amorphous HfO2 with 6.7 OH per nm², reaction O-[C8H11O2Si]* + Hf(NMe2)4 → O-Hf(NMe2)3* + [C8H11O2Si]NMe2* (Hf(NMe2)4 = tetrakis(dimethylamido)hafnium) at a full inhibitor layer of trimethoxy(phenyl)silane (bound by SiPh(OMe)3 + H* → SiC8H11O2* + CH4O; 2.5 per nm²), less one molecule per cell,, 1.19 nm² cell by r2SCAN+rVV10 (remark: an unconfirmed saddle; one patch of a glass that a learned potential made; the reference layer relaxed to a lower form) → reacting Si-N distance at the transition state 2.77 Å, reacting Hf-O distance at the transition state 2.81 Å, reacting Si-O distance at the transition state 1.72 Å, reacting Hf-N distance at the transition state 2.10 Å